DFT results

At the HSE level, NaIn3P2Te2 (P-4m2, no. 115) shows a calculated bandgap energy of 1.1 eV.